Within r²SCAN+rVV10, Ni at an interstitial site in InSb-I is found to have a r$_{min}$(Ni–Sb), charge state q = +1 of 2.61 Å.